DFT results

monoclinic Cl6CoPd2 (C2/m) by r2SCAN+U => net magnetic moment 0.00 μB/atom
monoclinic CuMnP2Se6 (C2) by r2SCAN+rVV10 => net magnetic moment 0.40 μB/atom
L10 CdPt by r2SCAN => net magnetic moment 0.00 μB/atom
MnRuSb (P4/nmm) by r2SCAN => net magnetic moment 1.41 μB/atom
orthorhombic Cl9Cs4I3Sb2 (Amm2) by HSEsol => net magnetic moment 0.00 μB/atom
orthorhombic BaN4Ta2 (Cmcm) by r2SCAN => net magnetic moment 0.00 μB/atom
tetragonal MnO2 (I4/m) by r2SCAN+rVV10 => net magnetic moment 0.00 μB/atom
orthorhombic OsReU (Cmcm) by r2SCAN => net magnetic moment 0.62 μB/atom
MnUO4 (Imma) by PBE => net magnetic moment 0.83 μB/atom
tetragonal Ag2Li2O3 (I-4m2) by r2SCAN => net magnetic moment 0.00 μB/atom
Ni2ZnSi (P21) by r2SCAN => net magnetic moment 0.00 μB/atom
hexagonal Hf3Ir3Ta2 (P63/mcm) by PBE => net magnetic moment 0.00 μB/atom
tetragonal As2CsCuSn (I-4m2) by r2SCAN+rVV10 => net magnetic moment 0.00 μB/atom
rhombohedral LuRbSTe (R3m) by r2SCAN+rVV10 => net magnetic moment 0.00 μB/atom
orthorhombic IIn (Cmcm) by PBE => net magnetic moment 0.00 μB/atom
BaNiMn2O6 (Cmcm) by PBE => net magnetic moment 0.00 μB/atom
cubic MgPt (P213) by PBE => net magnetic moment 0.00 μB/atom
monoclinic As4Au3La3 (C2/m) by r2SCAN+rVV10 => net magnetic moment 0.00 μB/atom
monoclinic AuCuLa2Se4 (P2/c) by PBEsol => net magnetic moment 0.00 μB/atom
orthorhombic O5Sc2Tc (Cmcm) by r2SCAN => net magnetic moment 0.00 μB/atom
tetragonal AgF2 (I41/a) by r2SCAN => net magnetic moment 0.00 μB/atom
VCoB4 (P6/mmm) by r2SCAN => net magnetic moment 0.00 μB/atom
rhombohedral B2MgO6Ti (R-3) by PBE => net magnetic moment 0.00 μB/atom
monoclinic BNi3O5 (P2/m) by r2SCAN+U (remark: the magnetic order is undecided) => net magnetic moment 0.56 μB/atom
tetragonal B2ReTi2 (P4/mbm) by r2SCAN => net magnetic moment 0.00 μB/atom
Ag2BaTe2 (Pnma) by PBE => net magnetic moment 0.00 μB/atom
hexagonal BaO3Ti by HSE06 => net magnetic moment 0.00 μB/atom
double perovskite La2MnO6Ti by r2SCAN => net magnetic moment 0.00 μB/atom
hexagonal LaNiP (P63/mmc) by r2SCAN => net magnetic moment 0.00 μB/atom
Li11Sr2O3N3 (P-6m2) by r2SCAN => net magnetic moment 0.00 μB/atom
rhombohedral Br3Fe (R-3) by PBE => net magnetic moment 0.00 μB/atom
rhombohedral MgN2Ti4 (R-3m) by r2SCAN => net magnetic moment 0.00 μB/atom